{"formula": "amorphous InGaZnO4 of low density (5.24 g/cm³)", "case": "O atom (bonded to 1 In, 2 Ga and 1 Zn at 1.89 to 2.31 Å), defect-free, quenched sample 5", "xc": "r²SCAN", "remark": "such values missed their lab check; a learned potential made the glass", "C_Q (e²qQ/h) of ¹⁷O [MHz]": 2.71, "EFG asymmetry parameter η": 0.13}